{"compound": "tetragonal Sc5Si2Te", "space_group": "No. 140", "method": "r2SCAN+rVV10", "elastic shear modulus [GPa]": 51, "E [GPa]": 127}
{"compound": "LiTi2O4 spinel", "method": "DFT (r2SCAN)", "elastic shear modulus [GPa]": 74, "E [GPa]": 189}
{"compound": "Zr2TiSi2", "space_group": "P4/mbm", "method": "DFT (r2SCAN)", "elastic shear modulus [GPa]": 99, "E [GPa]": 241}
{"compound": "A15 Cr", "method": "DFT (r2SCAN)", "elastic shear modulus [GPa]": 125, "E [GPa]": 325, "measured": "Cr (Im-3m): Young's modulus = 290 GPa (wire); Cr (bcc, Im-3m): shear modulus = 120 GPa"}
{"compound": "hexagonal Ta2MnAl3", "space_group": "No. 194", "method": "DFT (r2SCAN)", "elastic shear modulus [GPa]": 119, "E [GPa]": 287}
{"compound": "orthorhombic Ta2Pd3Se8", "space_group": "No. 55", "method": "DFT (r2SCAN)", "elastic shear modulus [GPa]": 17, "E [GPa]": 42}
{"compound": "C15 YPt2", "method": "DFT (r2SCAN)", "elastic shear modulus [GPa]": 81, "E [GPa]": 211}
{"compound": "tetragonal CaLa2Bi2", "space_group": "No. 139", "method": "DFT (r2SCAN)", "elastic shear modulus [GPa]": 25, "E [GPa]": 63}
{"compound": "In4As3P", "space_group": "Pmm2", "method": "r2SCAN+rVV10", "elastic shear modulus [GPa]": 30, "E [GPa]": 77}
{"compound": "Rh2TeO6", "space_group": "Pnnm", "method": "r2SCAN+U", "elastic shear modulus [GPa]": 108, "E [GPa]": 276}
{"compound": "monoclinic Nb6C5", "method": "DFT (r2SCAN)", "elastic shear modulus [GPa]": 168, "E [GPa]": 412}
{"compound": "tetragonal Rh2TiSi", "space_group": "No. 139", "method": "DFT (r2SCAN)", "elastic shear modulus [GPa]": 72, "E [GPa]": 196}
{"compound": "ZnIn4P4S", "space_group": "R3m", "method": "DFT (r2SCAN)", "elastic shear modulus [GPa]": 33, "E [GPa]": 85}
{"compound": "monoclinic KBaBAs2O8", "space_group": "No. 9", "method": "DFT (r2SCAN)", "elastic shear modulus [GPa]": 26, "E [GPa]": 68}
{"compound": "orthorhombic HfAg3", "space_group": "No. 59", "method": "DFT (r2SCAN)", "elastic shear modulus [GPa]": 41, "E [GPa]": 112}
{"compound": "orthorhombic Lu2W3O12", "method": "DFT (r2SCAN)", "elastic shear modulus [GPa]": 20, "E [GPa]": 51}
{"compound": "Ca5MnO6", "space_group": "C2/m", "method": "r2SCAN+U", "elastic shear modulus [GPa]": 76, "E [GPa]": 189}
{"compound": "trigonal LiMgAlF6", "space_group": "No. 150", "method": "r2SCAN+rVV10", "elastic shear modulus [GPa]": 52, "E [GPa]": 130}
{"compound": "orthorhombic Sc3CuSi2", "space_group": "No. 62", "method": "r2SCAN+rVV10", "elastic shear modulus [GPa]": 63, "E [GPa]": 155}
{"compound": "rhombohedral Ac2TeSe", "space_group": "No. 166", "method": "r2SCAN+rVV10", "elastic shear modulus [GPa]": 27, "E [GPa]": 71}
{"compound": "monoclinic CuV2Te4", "space_group": "No. 12", "method": "DFT (r2SCAN)", "elastic shear modulus [GPa]": 23, "E [GPa]": 62}
{"compound": "Pd4BiAs3", "space_group": "Imm2", "method": "r2SCAN+rVV10", "elastic shear modulus [GPa]": 29, "E [GPa]": 82}
{"compound": "cubic ScPd", "space_group": "No. 225", "method": "DFT (r2SCAN)", "elastic shear modulus [GPa]": 18, "E [GPa]": 51}
{"compound": "MgVO3", "space_group": "Cmcm", "method": "r2SCAN+U", "elastic shear modulus [GPa]": 37, "E [GPa]": 100}